Calculated properties

Ba3 Cu2 Rb2 S10 Sb2 (C2/m) by r²SCAN+rVV10 -> formation enthalpy -1.2 eV per atom
Mg4Mn5(AsO4)6 (P21/c) by r²SCAN+U -> formation enthalpy -2.0 eV per atom
B2 Ru2 Th1 (Fddd) by r2SCAN -> formation enthalpy -0.6 eV per atom
F6 K2 Tc1 (P-3m1) by r²SCAN+rVV10 -> formation enthalpy -2.9 eV per atom
Mn1 O1 (Iba2) by r²SCAN+U -> formation enthalpy -1.9 eV per atom; vs observed: Mn1 O1 (cubic, Fm-3m): formation enthalpy -385.1 kJ/mol (298 K)
Ca2 S4 Si1 (Ama2) by r2SCAN -> formation enthalpy -1.7 eV per atom
Ba1 Hg1 Mg1 Sb2 (P3m1) by PBE -> formation enthalpy -0.6 eV per atom
Mn2 O6 Re1 Tc1 (R3) by r²SCAN+U -> formation enthalpy -1.8 eV per atom